{"formula": "ZnTl2SiSe4", "sg": "I-42m, #121", "case": "(110)-oriented surface", "xc": "r²SCAN", "surface energy γ [J/m²]": 0.12}
{"formula": "InAgTi", "sg": "F-43m, #216", "case": "(211)-oriented surface", "xc": "r²SCAN", "remark": "may be polar", "surface energy γ [J/m²]": 0.97}
{"formula": "AlGe2Si2As", "sg": "P3m1, #156", "case": "(20-21)-oriented surface", "xc": "r²SCAN", "remark": "may be polar", "surface energy γ [J/m²]": 1.28}
{"formula": "Ta2VRe2", "sg": "Cmcm", "case": "(001) surface", "xc": "r²SCAN", "surface energy γ [J/m²]": 3.23}
{"formula": "GeClF", "sg": "Pnma, #62", "case": "(100)-oriented surface", "xc": "r²SCAN", "surface energy γ [J/m²]": 0.15}
{"formula": "ScSbS3", "sg": "Pnma, #62", "case": "(201)-oriented surface", "xc": "r²SCAN", "surface energy γ [J/m²]": 0.45}
{"formula": "TlGe2BO6", "sg": "I41/a", "case": "(100) surface", "xc": "r²SCAN", "surface energy γ [J/m²]": 0.51}
{"formula": "Rh2MnO4", "sg": "Pnma, #62", "case": "(201)-oriented surface", "xc": "r2SCAN+U", "remark": "may be polar", "surface energy γ [J/m²]": 1.62}
{"formula": "wurtzite-derived Mg2SbN3", "case": "(001)-oriented surface", "xc": "r2SCAN+rVV10", "remark": "may be polar", "surface energy γ [J/m²]": 1.84}
{"formula": "Sn6Tl6MgRb6", "sg": "R-3, #148", "case": "(02-21)-oriented surface", "xc": "r²SCAN", "remark": "perhaps lowered by a distortion", "surface energy γ [J/m²]": 0.17}
{"formula": "AlFe4CuS8", "sg": "R3m, #160", "case": "(11-20)-oriented surface", "xc": "r²SCAN", "surface energy γ [J/m²]": 0.58}
{"formula": "Ta2Sr3O8", "sg": "C2/c, #15", "case": "(111)-oriented surface", "xc": "r²SCAN", "surface energy γ [J/m²]": 0.66}
{"formula": "Ca2H2Te", "sg": "I4/mmm, #139", "case": "(001)-oriented surface", "xc": "r²SCAN", "surface energy γ [J/m²]": 0.57}
{"formula": "Pt2LaSr7", "sg": "Cmmm, #65", "case": "(100)-oriented surface", "xc": "r²SCAN", "surface energy γ [J/m²]": 0.35}
{"formula": "AlNiBO4", "sg": "Pnma, #62", "case": "(010)-oriented surface", "xc": "r2SCAN+U", "surface energy γ [J/m²]": 1.43}
{"formula": "Al2MgGeN4", "sg": "I-42m, #121", "case": "(102)-oriented surface", "xc": "r²SCAN", "surface energy γ [J/m²]": 2.26}
{"formula": "Cu2HgSiS4", "sg": "I-4", "case": "(100) surface", "xc": "r²SCAN", "surface energy γ [J/m²]": 0.47}
{"formula": "ZrNb8", "sg": "I4/mmm", "case": "(110) surface", "xc": "r²SCAN", "surface energy γ [J/m²]": 2.04}
{"formula": "ZrCoIn", "sg": "P-62m", "case": "(10-10) surface", "xc": "r²SCAN", "surface energy γ [J/m²]": 1.82}
{"formula": "In3Au2", "sg": "P63/mmc, #194", "case": "(10-11)-oriented surface", "xc": "r²SCAN", "surface energy γ [J/m²]": 0.75}
{"formula": "CdCs6GeSb4", "sg": "P21/m, #11", "case": "(101)-oriented surface", "xc": "r²SCAN", "surface energy γ [J/m²]": 0.12}
{"formula": "Cs2Ge2Te5", "sg": "P213, #198", "case": "(100)-oriented surface", "xc": "r2SCAN+rVV10", "remark": "perhaps lowered by a distortion", "surface energy γ [J/m²]": 0.22}
{"formula": "YCa2C6", "sg": "Immm, #71", "case": "(130)-oriented surface", "xc": "r²SCAN", "surface energy γ [J/m²]": 0.57}
{"formula": "ScIn4S7", "sg": "C2/m", "case": "(10-2) surface", "xc": "r2SCAN+rVV10", "surface energy γ [J/m²]": 0.45}